First-principles data

## Bi(NH₂OH)₂(H₂O)₆³⁺ (aq), distorted dodecahedral, singlet, ligand bound by 2 O on N, protonated at amine N ×2; ligand, in any protonation state: hydroxylamine
ωB97M-V/SMD//B3LYP-D4 with no outer waters results
intrinsic atomic orbital partial charge on bismuth: 1.78 e
average net charge per NH₂OH ligand from IAO population analysis: 0.26 e
mean IAO partial charge on the H₂O ligands: 0.12 e
charge of the most positive hydrogen atom in the intrinsic atomic orbital basis: 0.433 e